DFT results

With r2SCAN+U, we obtain for Nd2Co(SO4)2(TeO3)2 (P-1) a total mag. moment w/o 4f contribution of 3 μB per formula unit and a non-4f contribution to the magnetisation of 0.11 T. Calculations on FrCuScF6 (#74) with r²SCAN yield a distance between the nearest copper and fluorine atoms of 1.89 Å, a distance between the nearest scandium and fluorine atoms of 2.00 Å and a distance between the nearest francium and fluorine atoms of 3.20 Å. With r²SCAN, we obtain for ScV5Ru6 (#65) a calculated energy band gap of 0.00 eV. With r2SCAN+rVV10, we obtain for TlBiZnCl6 (#163) an EFG Vzz (Zn) of -0.38 ×10²¹ V/m², an asymmetry parameter η of the Zn EFG tensor of 0.00, a Zn quadrupolar coupling magnitude of 1.12 MHz, a highest nuclear quadrupole resonance frequency of zinc of 0.336 MHz, an EFG Vzz (Cl) of -9.00 ×10²¹ V/m² and an asymmetry parameter η of the Cl EFG tensor of 0.47. Calculations on KCuPO4·H2O (#14) with r2SCAN+U yield a distance between the nearest hydrogen and oxygen atoms of 0.98 Å, a distance between the nearest phosphorus and oxygen atoms of 1.51 Å, a distance between the nearest copper and oxygen atoms of 1.92 Å and a distance between the nearest potassium and oxygen atoms of 2.68 Å. Calculations on Pd5CuAs (#123) with r²SCAN yield an average Bader charge of Pd of -0.11 e, an average Bader charge of Cu of 0.31 e and an average Bader charge of As of 0.26 e. With r2SCAN+U, we obtain for Li2Co(CO3)2 (#14) a net spin moment of 0.00 μ_B/atom. With r²SCAN, we obtain for Ag4SF (#2) an E_hull of 29 meV/atom, a cohesive energy of 3.01 eV/atom and a theoretical density of 7.85 g/cm3. Calculations on CaLa3Ni8 (#160) with r²SCAN yield a Re εr at 633 nm wavelength of -0.14 and an ε2 at 633 nm of 21. Calculations on Gd3NSe3 (#62) with r²SCAN yield an electron effective mass of 0.61 m₀. Calculations on VMnFe4Si2 (#166) with r²SCAN yield a C11 of 453 GPa, a C12 of 154 GPa, a C13 of 130 GPa, a C33 of 458 GPa, a C44 of 127 GPa and a C14 of -33.3 GPa. With r2SCAN+U, we obtain for Na6CoCl8 (#166) an average spin moment per Co atom including induced moments of 3 μB.